DFT results

NH₃* → NH₂* + H* on Rh(211) precovered with 1.7 hfac nm⁻², 1.78 nm² cell, hfac: hexafluoroacetylacetonate
functional: r²SCAN+rVV10//rev-vdW-DF2
remark: the same calculation in rev-vdW-DF2 missed its lab check on clean surfaces' barriers; the layer has a lower arrangement that the search missed; the search may have missed a lower arrangement of the layer; the slab's lower magnetic state isn't used; the clean surface's cell may differ in width
energy of the transition state less that on the clean surface, both relative to the gas: -0.11 eV

the reaction NH3* → NH2* + H* on Mo(321) precovered with 1.2 C6H6 per nm², 1.67 nm² cell
functional: optB88-vdW//rev-vdW-DF2
remark: the same calculation in rev-vdW-DF2 missed its lab check on clean surfaces' barriers; the clean surface's cell may differ in width
energy of the transition state less that on the clean surface, both relative to the gas: 0.06 eV

the reaction Ni(tmeda)Cl2* → Ni(tmeda)Cl* + Cl* on Ni/Si-terminated NiSi(111) precovered with 3.9 I per nm², 1.54 nm² cell, tmeda: tetramethylethylenediamine
functional: r²SCAN+rVV10//rev-vdW-DF2
remark: the same calculation in rev-vdW-DF2 missed its lab check on clean surfaces' barriers; may be bound too weakly, as this method favours another spin; it binds differently on the clean surface
energy of the transition state less that on the clean surface, both relative to the gas: 0.92 eV

reaction CH3OH* → CH3* + OH* on Ir(211) precovered with 1.6 (MeCp) per nm², slab area 1.82 × 10⁻¹⁴ cm² per cell
functional: optB88-vdW//rev-vdW-DF2
remark: the same calculation in rev-vdW-DF2 missed its lab check on clean surfaces' barriers; a lower path, on which other bonds change too, may exist; the clean surface's cell may differ in width
energy of the transition state less that on the clean surface, both relative to the gas: 0.14 eV

the reaction SiH2I2* → SiHI2* + H* on Si-terminated Mo3Si(110) precovered with 7.4 Br per nm², 1.35 nm² cell
functional: RPBE//rev-vdW-DF2
remark: the layer rearranges into a higher form than its reference, and a lower one may exist; only an estimate, as no saddle converged; it binds differently on the clean surface
energy of the transition state less that on the clean surface, both relative to the gas: 3.15 eV

SiH₄(ad) → SiH₃(ad) + H(ad) on Co/Si-terminated CoSi(100) precovered with CO at 3.4 × 10¹⁴ cm⁻², slab area 1.17 × 10⁻¹⁴ cm² per cell
functional: rev-vdW-DF2
remark: this method missed its lab check on clean surfaces' barriers; the clean surface's value is doubtful
energy of the transition state less that on the clean surface, both relative to the gas: -0.04 eV

the reaction TiCl4* → TiCl3* + Cl* on Si-terminated C54-TiSi2(111) precovered with 8.8 CH3 per nm², 1.36 nm² cell
functional: RPBE//rev-vdW-DF2
remark: the surface itself rearranges; may include a further rebuilding of the surface; it binds differently on the clean surface
energy of the transition state less that on the clean surface, both relative to the gas: 1.95 eV

the reaction Al(CH3)2Cl* → Al(CH3)2* + Cl* on Al-terminated θ-CuAl2(001) precovered with 1.1 iPr-amd per nm², 1.83 nm² cell, iPr-amd: N,N'-diisopropylacetamidinate
functional: rev-vdW-DF2
remark: this method missed its lab check on clean surfaces' barriers; the clean surface's cell may differ in width
energy of the transition state less that on the clean surface, both relative to the gas: -0.20 eV

the reaction Mo((CH3)3CN)2(N(CH3)2)2* → Mo(CH3C(CH2)(CH3)N)((CH3)3CN)(N(CH3)2)2* + H* on Si-terminated tetragonal MoSi2(112) precovered with 1.8 (CH3)3CN per nm², 1.65 nm² cell
functional: rev-vdW-DF2
remark: this method missed its lab check on clean surfaces' barriers; the surface itself rearranges; it binds differently on the clean surface
energy of the transition state less that on the clean surface, both relative to the gas: 1.73 eV

SiH₃CH₃* → SiH₂CH₃* + H* on Cl-precovered, Si-terminated CoSi₂(111) (9.9 Cl/nm²), slab area 1.12 × 10⁻¹⁴ cm² per cell
functional: optB88-vdW//rev-vdW-DF2
remark: the same calculation in rev-vdW-DF2 missed its lab check on clean surfaces' barriers; the layer has a lower arrangement that the search missed; the surface itself rearranges; the layer rearranges into a higher form than its reference, and a lower one may exist; may include a further rebuilding of the surface; it binds differently on the clean surface
energy of the transition state less that on the clean surface, both relative to the gas: 2.03 eV

surface step Si₂H₆* → SiH₃SiH₂* + H* on the Si-terminated (011) facet of MnP-structured RhSi (axis convention b < a < c) at 12.6 Si/nm² precoverage, slab area 1.58 × 10⁻¹⁴ cm² per cell
functional: optB88-vdW//rev-vdW-DF2
remark: the same calculation in rev-vdW-DF2 missed its lab check on clean surfaces' barriers; the search may have missed a lower arrangement of the layer; the clean surface was searched harder than the layer; it binds differently on the clean surface
energy of the transition state less that on the clean surface, both relative to the gas: 0.50 eV

the reaction H2* → 2 H* on Al-terminated Al3Ta(110) precovered with 8.6 Cl per nm², 1.4 nm² cell
functional: rev-vdW-DF2
remark: this method missed its lab check on clean surfaces' barriers; the layer has a lower arrangement that the search missed; the surface itself rearranges; may include a further rebuilding of the surface; the saddle is mainly another motion than the bond's breaking; it binds differently on the clean surface
energy of the transition state less that on the clean surface, both relative to the gas: -0.22 eV

reaction Ru(dmpd)2* → Ru(CH3C(CH)CHC(CH2)CH3)(dmpd)* + H* on Ru(0001) precovered with 0.6 dmpd per nm², 1.59 nm² cell, dmpd: 2,4-dimethylpentadienyl
functional: RPBE//rev-vdW-DF2
energy of the transition state less that on the clean surface, both relative to the gas: 0.43 eV

the reaction Ni(CO)4* → Ni(CO)3* + CO* on Si-terminated NiSi2(111) precovered with 15.6 Ni per nm², 1.15 nm² cell
functional: RPBE//rev-vdW-DF2
remark: the saddle is mainly another motion than the bond's breaking; it binds differently on the clean surface
energy of the transition state less that on the clean surface, both relative to the gas: -0.95 eV

reaction TiCpCl3* + H* → TiCl3* + CpH* on Al-terminated γ-TiAl(110) precovered with 6.6 H per nm², slab area 1.37 × 10⁻¹⁴ cm² per cell
functional: r²SCAN+rVV10//rev-vdW-DF2
remark: the same calculation in rev-vdW-DF2 missed its lab check on clean surfaces' barriers; the energy of spin polarization is rev-vdW-DF2's; the layer rearranges into a lower form than its reference; the clean surface's value is doubtful; the slab's lower magnetic state isn't used; it binds differently on the clean surface
energy of the transition state less that on the clean surface, both relative to the gas: -0.09 eV

elementary step Ta(CH₃)₃Cl₂* ⟶ Ta(CH₃)₂Cl₂* + CH₃* on TaSi₂(101̄2) (Si termination) precovered with 6.5 CH₃/nm², slab area 1.53 × 10⁻¹⁴ cm² per cell
functional: optB88-vdW//rev-vdW-DF2
remark: the same calculation in rev-vdW-DF2 missed its lab check on clean surfaces' barriers; the surface itself rearranges; the layer rearranges into a higher form than its reference, and a lower one may exist; it binds differently on the clean surface
energy of the transition state less that on the clean surface, both relative to the gas: 1.63 eV